Simulation summary

* FeNi2TeO6 (space group R3), +1% equibiaxial strain in (0001): PET-OMat-S (machine-learned potential) (remark: not the ground state) strain-induced change in total energy 2.115 meV/atom, average in-plane stress (σxx + σyy)/2 (tensile > 0) 3.018 GPa
* MnFe4Co3 (space group Cmm2), +1.5% equibiaxial strain in (001): PBE (remark: doubtful) strain-induced change in total energy 5.307 meV/atom
* HgCr2S4 (space group Fd-3m), -3% uniaxial strain along [001]: PET-OMat-S (machine-learned potential) strain-induced change in total energy 3.241 meV/atom, longitudinal stress in uniaxial tension (+) or compression (−) -1.750 GPa
* Ge (space group P43212), +2.4% axial strain in the [110] direction: Tersoff (force field) strain-induced change in total energy 2.567 meV/atom, longitudinal stress in uniaxial tension (+) or compression (−) 1.595 GPa